r2SCAN meta-GGA gives MoSi2-type FeAl2 (I4/mmm) an imaginary part of the interband dielectric function at 0.5 eV of 0.00, an imaginary part of the interband dielectric function at 0.75 eV of 1.2, an imaginary part of the interband dielectric function at 1 eV of 6.1, an imaginary part of the interband dielectric function at 1.25 eV of 14, an imaginary part of the interband dielectric function at 1.5 eV of 14 and an imaginary part of the interband dielectric function at 2 eV of 23.

r2SCAN+U predicts that CaCo(CO<sub>3</sub>)<sub>2</sub> (R-3) has a rigidity modulus of 42.1 GPa, a tensile modulus of 111 GPa, a Poisson ratio of 0.32, a mass density of 3.39 g/cm^3, a K of 99.5 GPa and a universal elastic anisotropy (A<sub>U</sub>) of 1.6.

r2SCAN meta-GGA gives Pd5AuSb (P4/mmm) a DOS at E<sub>F</sub> of 0.43 per eV per atom.

r2SCAN meta-GGA predicts that Sr<sub>4</sub>RuNbO<sub>8</sub> (Cmmm) has a valence-band separation E<sub>v1</sub> − E<sub>v2</sub> within the VBM spin channel of 0.24 eV.

r2SCAN meta-GGA gives YCo<sub>3</sub>Al<sub>2</sub> (P6/mmm) a V<sub>zz</sub>(Al) of -2.55 ×10²¹ V/m², a η<sub>Q</sub>(Al) of 0.00, a magnitude of C<sub>Q</sub>(Al) of 9.05 MHz and a highest Al NQR frequency of 2.71 MHz.

r2SCAN meta-GGA predicts that Ti<sub>2</sub>Ru<sub>3</sub>As<sub>2</sub> (R3m) has a n(Ti 3d) per atom summed over filled states of 2.8, a normalized first moment of the occupied Ti 3d projected density of states about the VBM of -2.51 eV, a n(Ru 4d) per atom summed over filled states of 7.4, a normalized first moment of the occupied Ru 4d projected density of states about the VBM of -2.91 eV, a n(As 4s) per atom summed over filled states of 1.5 and a normalized first moment of the occupied As 4s projected density of states about the VBM of -12.58 eV.

r2SCAN meta-GGA predicts that LaNi<sub>2</sub>Ir (R-3m) has a mean Bader effective charge Q<sub>B</sub> of La of 1.57 e, a mean Bader effective charge Q<sub>B</sub> of Ni of -0.27 e and a mean Bader effective charge Q<sub>B</sub> of Ir of -1.03 e.

r2SCAN+U predicts that LaCrSnO<sub>6</sub> (P-31c) has an effective density of states in the valence band at 300 K of 4.7e+20 per cm³, a valence-band separation E<sub>v1</sub> − E<sub>v2</sub> within the VBM spin channel of 0.00 eV and an energy spacing ΔE between the α- and β-spin valence-band tops of 0.61 eV.

r2SCAN meta-GGA gives TaMnNiPt (Pmmm) a σ<sub>abs</sub>/V for a small spherical nanoparticle in water at λ = 400–700 nm of 8.8 μm²/μm³ and a σ<sub>abs</sub>/V for a small spherical nanoparticle in water at λ = 700–1350 nm of 3.1 μm²/μm³.

r2SCAN+rVV10 predicts that C<sub>4</sub>H<sub>14</sub>N<sub>2</sub>O<sub>6</sub>P<sub>2</sub>Zn<sub>2</sub> (P2<sub>1</sub>/c) has a bulk/shear modulus ratio of 2.29, a longitudinal wave speed c<sub>L</sub> of 3.95 km/s, a shear wave velocity of 2.08 km/s, an average elastic wave velocity v<sub>m</sub> of 2.32 km/s, a Θ<sub>D</sub> of 335 K and a minimal lattice thermal conductivity (k<sub>min</sub>) of 1.1 W/m-K.

r2SCAN+rVV10 gives CsCl<sub>4</sub>F (C2/m) an electron effective mass along [101] of 0.22 m_e and a m<sub>e</sub>*[010] of 28 m_e.

r2SCAN meta-GGA gives LaRuP (P2<sub>1</sub>3) an imaginary part of the interband dielectric function at 3 eV of 12 and an imaginary part of the interband dielectric function at 5 eV of 7.9.

r2SCAN meta-GGA gives ordered Mg<sub>0.5</sub>Zn<sub>0.5</sub>Au (P6<sub>3</sub>/mmc) a ⟨ε<sub>2</sub>^inter⟩ (800–2500 nm) of 30.

r2SCAN meta-GGA gives manganese aluminum (MnAl) (Pnma) an imaginary part of the interband dielectric function at 3 eV of 15 and an imaginary part of the interband dielectric function at 5 eV of 8.0.

r2SCAN meta-GGA gives BaPt<sub>3</sub>GeP (Cmcm) a n(Ba 5p) per atom summed over filled states of 6.0, a Ba 5p-band center vs. E<sub>F</sub> (occupied states) of -13.78 eV, a n(Pt 5d) per atom summed over filled states of 9.0, a Pt 5d-band center vs. E<sub>F</sub> (occupied states) of -3.58 eV, a n(Ge 4s) per atom summed over filled states of 1.5 and a Ge 4s-band center vs. E<sub>F</sub> (occupied states) of -9.39 eV.

r2SCAN meta-GGA gives BaAl<sub>2</sub>Si<sub>2</sub> (I4/mmm) a magnitude of C<sub>Q</sub>(Al) of 3.52 MHz, a highest Al NQR frequency of 1.06 MHz, a V<sub>zz</sub>(Si) of -4.07 ×10²¹ V/m² and a η<sub>Q</sub>(Si) of 0.00.